We ran r²SCAN with HSE06 band edges on a vacancy on the Cd sublattice in CdGa₄P₄S in R3m (Δμ at the growth limit of lowest defect ΔH_f) (remark: further charges may be stable) and found that its formation energy with Fermi level in mid gap is 0.69 eV.

We ran r²SCAN+rVV10 on HfTiS₆ in Pm and found that its exfoliation energy is 21.7 meV/Å², its exfoliation energy is 48 meV/atom, its layer step in vacuum level is 0.29 eV and its layer thickness between outermost nuclei is 5.77 Å.

When the (101) facet of C₂₈H₂₂CuN₈O₆ in P1̄ (outermost layer H (out of CuH₆O₂), subsurface H (out of H₂O), CH (out of C₂H₃), CN (out of C₂N), N, C₂H (out of C₃H₂), a half-occupied layer of C, CH, a half-occupied layer of C, N, CH (out of C₃H₂), C₂N, C (out of C₂N), CH₂ (out of C₂H₃), C, CO, HO (out of H₂O), CuH₅O₂ (out of CuH₆O₂) and H₂O) is calculated with r²SCAN+rVV10, the moment within spheres of topmost atoms (Cu) is 0.64 μB.

When the (001) facet of LiBeAs in P4/nmm (outermost layer Li, subsurface As, from the bulk band edges) is calculated with HSE, the electron affinity is 1.81 eV.